Calculated properties

Y8CTe4Se3 (R-3m) / HSE12s / average DOS within approximately ±0.4 eV of the Fermi level: 0.312 states/eV per atom
CrAu8Ag2 (P-1), (001) surface, 22.7 Å film / optPBE-vdW (remark: not the ground state) / average DOS within approximately ±0.2 eV of the Fermi level: 0.344 states/eV per atom / spin polarization around the Fermi energy: 15.23 % / largest single-site spin moment (m_max): 3.591 μB